DFT results

Calculations on orthorhombic Sr4Pd3Si (Pmm2, No. 25) with r²SCAN yield an interband ε2 (3 eV) of 8.5 and an interband ε2 (5 eV) of 3.7.